PdMg3 (Pmmn) / r²SCAN / optical dielectric constant (real part, 633 nm): -12 / optical dielectric constant (imaginary part, 633 nm): 14